orthorhombic ZnSiN₂ [Pna2₁], at T = 300 K by DFT-r2SCAN -> cubic anharmonic force as a percentage of the harmonic force at classical thermal displacements 12, percent of heat-carrying phonon scattering due to four-phonon processes 4, percentage contribution of tunneling to thermal conductivity 0.00
Sr₃Te₂S [P3̄m1], at T = 300 K by r2SCAN+rVV10 -> cubic anharmonic force as a percentage of the harmonic force at classical thermal displacements 20, percent of heat-carrying phonon scattering due to four-phonon processes 9, percentage contribution of tunneling to thermal conductivity 3
CuAlGeTe4 [I-4], at 600 K by r2SCAN+rVV10 -> cubic anharmonic force as a percentage of the harmonic force at classical thermal displacements 26, percent of heat-carrying phonon scattering due to four-phonon processes 15, percentage contribution of tunneling to thermal conductivity 3
SnCs₂Ge₃O₉ [P6₃/m], at T = 600 K by DFT-r2SCAN -> cubic anharmonic force as a percentage of the harmonic force at classical thermal displacements 23, percent of heat-carrying phonon scattering due to four-phonon processes 31, percentage contribution of tunneling to thermal conductivity 49
Si₂Te₃ [P3̄1m], at T = 300 K by r2SCAN+rVV10 -> cubic anharmonic force as a percentage of the harmonic force at classical thermal displacements 19, percent of heat-carrying phonon scattering due to four-phonon processes 5, percentage contribution of tunneling to thermal conductivity 5
Pd₇Se₂ [P2₁/c], at T = 300 K by DFT-r2SCAN -> cubic anharmonic force as a percentage of the harmonic force at classical thermal displacements 27, percent of heat-carrying phonon scattering due to four-phonon processes 16, percentage contribution of tunneling to thermal conductivity 50
BaIn2Se2S2 [Cccm], at 300 K by r2SCAN+rVV10 -> cubic anharmonic force as a percentage of the harmonic force at classical thermal displacements 20, percent of heat-carrying phonon scattering due to four-phonon processes 9, percentage contribution of tunneling to thermal conductivity 4
Bi₂SrO₆ [P6₃/mcm], at T = 300 K by DFT-r2SCAN -> cubic anharmonic force as a percentage of the harmonic force at classical thermal displacements 15, percent of heat-carrying phonon scattering due to four-phonon processes 7, percentage contribution of tunneling to thermal conductivity 3
Ruddlesden-Popper Mn₂Sr₃O₇, at T = 300 K by r2SCAN+U -> cubic anharmonic force as a percentage of the harmonic force at classical thermal displacements 14, percent of heat-carrying phonon scattering due to four-phonon processes 7, percentage contribution of tunneling to thermal conductivity 5
βII-MnLi₂SiO₄, at T = 300 K by r2SCAN+U -> cubic anharmonic force as a percentage of the harmonic force at classical thermal displacements 16, percent of heat-carrying phonon scattering due to four-phonon processes 5, percentage contribution of tunneling to thermal conductivity 3
MoO₃ [R3c], at T = 600 K by DFT-r2SCAN -> cubic anharmonic force as a percentage of the harmonic force at classical thermal displacements 20, percent of heat-carrying phonon scattering due to four-phonon processes 18, percentage contribution of tunneling to thermal conductivity 17
NbIrBa₂O₆ [Fm3̄m], at T = 600 K by DFT-r2SCAN -> cubic anharmonic force as a percentage of the harmonic force at classical thermal displacements 21, percent of heat-carrying phonon scattering due to four-phonon processes 7, percentage contribution of tunneling to thermal conductivity 10
Ba₃OTe₂ [Pnma], at T = 300 K by r2SCAN+rVV10 -> cubic anharmonic force as a percentage of the harmonic force at classical thermal displacements 19, percent of heat-carrying phonon scattering due to four-phonon processes 7, percentage contribution of tunneling to thermal conductivity 11
Ba6Te3SeS2 [C2/m], at 300 K by r2SCAN+rVV10 -> cubic anharmonic force as a percentage of the harmonic force at classical thermal displacements 20, percent of heat-carrying phonon scattering due to four-phonon processes 8, percentage contribution of tunneling to thermal conductivity 6
In₂BaTe₂Se₂ [Cccm], at T = 600 K by r2SCAN+rVV10 -> cubic anharmonic force as a percentage of the harmonic force at classical thermal displacements 29, percent of heat-carrying phonon scattering due to four-phonon processes 15, percentage contribution of tunneling to thermal conductivity 16
AsO₂ [P1̄], at T = 600 K by r2SCAN+rVV10 -> cubic anharmonic force as a percentage of the harmonic force at classical thermal displacements 18, percent of heat-carrying phonon scattering due to four-phonon processes 22, percentage contribution of tunneling to thermal conductivity 13
CaSi₂B₂O₈ [P1̄], at T = 600 K by DFT-r2SCAN -> cubic anharmonic force as a percentage of the harmonic force at classical thermal displacements 14, percent of heat-carrying phonon scattering due to four-phonon processes 15, percentage contribution of tunneling to thermal conductivity 50
GeSi [C2/m], at T = 300 K by DFT-r2SCAN -> cubic anharmonic force as a percentage of the harmonic force at classical thermal displacements 15, percent of heat-carrying phonon scattering due to four-phonon processes 5, percentage contribution of tunneling to thermal conductivity 0.00
Cd₂Na₄Si₃O₁₀ [C2/c], at T = 600 K by DFT-r2SCAN -> cubic anharmonic force as a percentage of the harmonic force at classical thermal displacements 22, percent of heat-carrying phonon scattering due to four-phonon processes 26, percentage contribution of tunneling to thermal conductivity 51
NaCaMn₂H₂P₃O₁₂ [C2/c], at T = 600 K by r2SCAN+U -> cubic anharmonic force as a percentage of the harmonic force at classical thermal displacements 20, percent of heat-carrying phonon scattering due to four-phonon processes 24, percentage contribution of tunneling to thermal conductivity 52
Zr2Pt2AlBi [I-42d], at 600 K by DFT-r2SCAN -> cubic anharmonic force as a percentage of the harmonic force at classical thermal displacements 19, percent of heat-carrying phonon scattering due to four-phonon processes 5, percentage contribution of tunneling to thermal conductivity 3
VTbO₄ [I4₁/amd], at T = 300 K by DFT-r2SCAN -> cubic anharmonic force as a percentage of the harmonic force at classical thermal displacements 14, percent of heat-carrying phonon scattering due to four-phonon processes 6, percentage contribution of tunneling to thermal conductivity 4
MnMgB₂O₅ [P1̄], at T = 300 K by r2SCAN+U -> cubic anharmonic force as a percentage of the harmonic force at classical thermal displacements 13, percent of heat-carrying phonon scattering due to four-phonon processes 10, percentage contribution of tunneling to thermal conductivity 9
orthorhombic perovskite ZnNaF₃, at T = 300 K by DFT-r2SCAN -> cubic anharmonic force as a percentage of the harmonic force at classical thermal displacements 25, percent of heat-carrying phonon scattering due to four-phonon processes 22, percentage contribution of tunneling to thermal conductivity 34